Calculated properties

According to r2SCAN+D4, HfNBr (Pmmn) (remark: or more) has a largest principal value of the conduction-band effective mass tensor of 50 m0 and a largest principal effective mass of holes of 50 m0.